Simulation summary

[BEEF-vdW] Ru4Al3B2 (P4/mmm), neutral Al on the B site, 36 atoms per supercell: density of states within about 0.4 eV of the Fermi level = 0.297 states/eV per atom
[DFT (LDA)] InAl3N4 (R3m), (11-20) surface, 6.4 Å film: electron affinity = 4.25 eV
[PBEsol+DMFT] Pb2HfNbO6 (I4mm): largest lasting moment of a d shell in the paramagnet = 0.475 μB, largest instantaneous moment of a d shell = 1.476 μB
[DFT-HSE06] Sr3TaAl2O9 (P-3m1), Si-for-Al substitution, site fraction 1/6: substitution energy = -1.82 eV